NbIr2Al3 (space group P4/mmm) by PET-OMat-S (machine-learned potential) → softest optical mode frequency at q = 0 (negative if unstable) 85.10 cm⁻¹
tetragonal CsCuC2 (space group P4/mmm, #123) by DFT (PBEsol) → calculated E_gap 1.61 eV
orthorhombic HfZr2Pt4Bi4 (space group Ama2, #40) by HSE06 hybrid DFT → calculated E_gap 0.78 eV
Ba3RhC3N3 (space group P63/m) by r2SCAN meta-GGA → calculated minimum vertical band gap 1.164 eV
orthorhombic Cu2HgGeS4 (space group Ama2, #40) by MACE-MPA-0 (machine-learned potential) → ΔEf -0.20 eV per atom
hexagonal La6CuAuAl6Si4 (space group P-62m, #189) by PET-MAD-S 1.6 (machine-learned potential) → ΔEf -0.63 eV per atom
C4H12Cl2PtS2 (space group P21/c), at 1 GPa by r2SCAN+D3(BJ) (remark: doubtful) → CBM effective mass 1.40 m_0
AlB6As7 (space group R3) by SOGGA → Debye temperature from elastic constants 604.6 K